H-terminated Si(110) (one H per top-layer Si atom), reaction Si-H* + GeCl4 → Si-GeCl3* + HCl, 1.25 nm² cell by r2SCAN+rVV10 -> newly formed Ge-Si bond length in the product 2.43 Å